Calculated properties

Compound, Symmetry, System, Theory, Remark, Result
trigonal BaMg2Bi2, P-3m1, vacancy on the Mg sublattice (VMg), r²SCAN+rVV10 with HSE06 band edges, further charges may be stable, transition level ε(+2/-1) measured from the VBM 0.03 eV; transition level ε(+2/-1) measured down from the CBM 1.09 eV; transition level ε(-1/-2) measured from the VBM 0.07 eV; transition level ε(-1/-2) measured down from the CBM 1.05 eV
hexagonal SrGaGe, P63/mmc, "(0001) facet, Sr termination above Ga and, on the other side, Ga termination above Ge", r²SCAN, -, avg. surface energy γ_s 0.86 J m⁻²; tensile surface stress averaged over both faces and all in-plane directions 0.6 N/m